KRb3Ni2O4 in Amm2, +1.2% biaxial strain in the (001) plane / WC / maximum atom-resolved spin moment: 1.186 Bohr magnetons
Li2MnCrF7 (lithium manganese chromium fluoride) in No. 74 / DFT (r2SCAN) / maximum atom-resolved spin moment: 4.600 Bohr magnetons
Cs3CoO3 (cesium cobalt oxide) in No. 14 / PBE+U / maximum atom-resolved spin moment: 2.900 Bohr magnetons
NaCrSnO4 (sodium chromium tin oxide) in No. 74 / PBE+U / maximum atom-resolved spin moment: 2.980 Bohr magnetons
intermetallic Mo2Co in No. 225 / DFT-PBE (remark: not the ground state; doubtful) / maximum atom-resolved spin moment: 0.265 Bohr magnetons
NiV2P2O10 in No. 14 / DFT (r2SCAN) / maximum atom-resolved spin moment: 1.680 Bohr magnetons
lithium manganese phosphate in No. 82 / r²SCAN0 / maximum atom-resolved spin moment: 4.589 Bohr magnetons; vs observed: LiMnPO4 (olivine, Pnma): ordered moment 5.2 μB (for Mn, neutron diffraction)
Na5NiSC2 in No. 123 / DFT-PBEsol / maximum atom-resolved spin moment: 0.245 Bohr magnetons
Cs4IrPtF12 (cesium iridium platinum fluoride) in No. 164 / PW91 / maximum atom-resolved spin moment: 0.665 Bohr magnetons
MnSnN2 (manganese tin nitride) in No. 12, biaxial ε_∥ = +2.4%, (010) plane / DFT (r2SCAN) / maximum atom-resolved spin moment: 4.450 Bohr magnetons
MnHf3O4F6 in No. 225 / DFT (r2SCAN) / maximum atom-resolved spin moment: 4.650 Bohr magnetons
perovskite yttrium chromite, strained +1.2% in shear between [100] and [001] / DFT-PBE (remark: not the ground state) / maximum atom-resolved spin moment: 2.929 Bohr magnetons; vs observed: unstrained YCrO3 (orthorhombic perovskite, Pnma): ordered moment 3 μB (for Cr, neutron diffraction)
NaMnBi in P4/nmm / DFT (r2SCAN) / maximum atom-resolved spin moment: 4.192 Bohr magnetons; vs observed: ordered moment 4.58 μB (PbFCl type, for Mn, extrapolated to 0 K)
Ba2CrOF6 in Cc / PBE+U / maximum atom-resolved spin moment: 2.320 Bohr magnetons
Ba2Ca2GdGe9 in R3m / PBE+U / maximum atom-resolved spin moment: 6.980 Bohr magnetons
CsCrW2O8 (cesium chromium tungsten oxide) in No. 49 / DFT (r2SCAN) / maximum atom-resolved spin moment: 2.860 Bohr magnetons
Pb2ZrCrO6 (lead zirconium chromium oxide) in No. 25 / DFT (r2SCAN) / maximum atom-resolved spin moment: 2.010 Bohr magnetons
rutile molybdenum dioxide in No. 136 / WC / maximum atom-resolved spin moment: 1.355 Bohr magnetons
K2MgMnF6 (potassium magnesium manganese fluoride) in No. 12 / hybrid DFT (HSE06) / maximum atom-resolved spin moment: 4.288 Bohr magnetons
Ti2MnGaSi3 in Cmcm / DFT-PBE / maximum atom-resolved spin moment: 1.870 Bohr magnetons
Pb2CuTeO6 in No. 87, biaxially strained by +2% in the (001) plane, cell otherwise fixed / DFT-PBEsol / maximum atom-resolved spin moment: 0.581 Bohr magnetons / E_strain: 10.27 meV per atom / avg. in-plane stress (+ = tension): 6.042 GPa
MgCrVO5 (magnesium chromium vanadium oxide) in No. 15 / DFT (r2SCAN) / maximum atom-resolved spin moment: 1.850 Bohr magnetons
lithium chromium titanate in No. 74, biaxial ε_∥ = +0.8%, (010) plane / DFT-PBEsol / maximum atom-resolved spin moment: 2.587 Bohr magnetons / E_strain: 0.790 meV per atom / avg. in-plane stress (+ = tension): 1.983 GPa
Co2PCl in No. 156 / DFT-PBE / maximum atom-resolved spin moment: 1.809 Bohr magnetons